Calculated properties

rev-vdW-DF2 gives the reaction Ti(CH3)2Cp2* → Ti(CH2)(CH3)Cp2* + H* on Si-terminated C54-TiSi2(111) precovered with 2.8 (Cp) per nm² (1.82 nm² cell) (remark: the layer rearranges into a higher form than its reference, and a lower one may exist) a C-H bond length in the transition state (breaking bond) of 1.49 Å, an absolute value of the transition-state imaginary frequency, frozen slab of 1075 cm⁻¹, a Bader charge on the adsorbate in the transition state (net) of -0.67 e and a zero-point energy correction to the forward activation energy of -0.10 eV.
rev-vdW-DF2 predicts that the reaction Mo(CH2CHCH2)Cp(CO)2* → Mo(cyclo[CCHCHCHCH])(CH2CHCH2)(CO)2* + H* on Mo(321) precovered with 10.8 H per nm² (1.67 nm² cell) (remark: the barrier may be too high, as the path starts above the reactants' lowest state; the barrier may be too low, as DFT didn't follow the whole path) has a C-H bond length in the transition state (breaking bond) of 1.38 Å, an absolute value of the transition-state imaginary frequency, frozen slab of 444 cm⁻¹, a Bader charge on the adsorbate in the transition state (net) of -2.21 e and a zero-point energy correction to the forward activation energy of -0.07 eV.
rev-vdW-DF2 gives dissociation of adsorbed CH3C(CH)CH3 into CH3C(C)CH3* and H* on Si-terminated Mo5Si3(110) a C-H bond length in the transition state (breaking bond) of 1.58 Å, an absolute value of the transition-state imaginary frequency, frozen slab of 845 cm⁻¹, a Bader charge on the adsorbate in the transition state (net) of -1.13 e and a zero-point energy correction to the forward activation energy of -0.15 eV.
rev-vdW-DF2 predicts that the reaction iPr-amd* → CH3CH(CH3)NC(CH2)NCH(CH3)CH3* + H* on Al/Cu-terminated η2-CuAl(001) (axes b < c < a) (iPr-amd: N,N'-diisopropylacetamidinate) has a C-H bond length in the transition state (breaking bond) of 1.87 Å, an absolute value of the transition-state imaginary frequency, frozen slab of 407 cm⁻¹, a Bader charge on the adsorbate in the transition state (net) of -1.54 e and a zero-point energy correction to the forward activation energy of -0.26 eV.